Calculated properties

LAK on r2SCAN geometries predicts that an O atom (neighbours Zn at 2.04 Å (which has 4 O), Zn at 2.07 Å (5 O), In at 2.13 Å (5 O), In at 2.13 Å (6 O); 2.55 Å from the defect) at interstitial H (charge 0; as H on metal; nearest metals Zn at 1.7 Å, In at 2.4 Å, Ga at 2.5 Å, Ga at 2.6 Å and In at 3.0 Å) in InGaZnO₄ (amorphous, quench rate = 3 K/ps) (remark: a learned potential made the glass; this form is never the stable one in HSE06) has a l = 0 component of the spin population in the atom's PAW augmentation sphere of 0.002 electrons and a l = 1 projected spin population in the atom's PAW augmentation sphere of 0.047 electrons.